DFT results

[PBEsol] trigonal ordered Ga0.875Al0.125N in P3m1, #156, C(N) (site 6 of 8), 12.5% C doping: calculated HOMO-LUMO gap = 0.000 eV